crystal & symmetry & system & theory & remark & result \\
\hline
VZn$_{3}$ & P6$_{3}$/mmc & - & LDA & doubtful & DOS spin polarization near E$_{F}$ 26.46 % \\
CoPd$_{7}$ & Fm-3m & - & HSE12 & - & DOS spin polarization near E$_{F}$ -63.10 %; maximum local spin moment 2.634 μB \\
CHf$_{3}$N$_{3}$V & Pmmm & constrained to the Hf$_{3}$TiCN$_{3}$ lattice & LDA & - & DOS spin polarization near E$_{F}$ 27.74 % \\
NbO$_{9}$TiW & P3m1 & - & r2SCAN & - & DOS spin polarization near E$_{F}$ -81.60 % \\
Ge$_{4}$HfNi$_{2}$V & P4mm & - & r2SCAN+rVV10 & - & DOS spin polarization near E$_{F}$ -33.23 %; maximum local spin moment 0.945 μB \\